DFT results

* FOPbSSb3Se3 in C2/m: HSE06+D3 (remark: with spin-orbit coupling) E_hull (compound itself excluded from the hull) 31 meV/atom
* As38B38GeSi in P3: HSE06 E_hull (compound itself excluded from the hull) 38 meV/atom
* BaO48Pb14SnTi16 in P4mm: r2SCAN E_hull (compound itself excluded from the hull) 10 meV/atom
* LaSiZn3 in I4mm: r2SCAN E_hull (compound itself excluded from the hull) -4 meV/atom, density of states at the Fermi level 0.27 per eV per atom
* Sr8Bi6PaSbO24 in P-1: HSE06 (remark: with spin-orbit coupling) E_hull (compound itself excluded from the hull) 38 meV/atom
* Ag2SiTe4Zn in I-4: r2SCAN E_hull (compound itself excluded from the hull) -7 meV/atom
* KNaLiP7 in P212121: r2SCAN E_hull (compound itself excluded from the hull) 16 meV/atom
* Ag4P12Zn in P2_1: r2SCAN E_hull (compound itself excluded from the hull) 22 meV/atom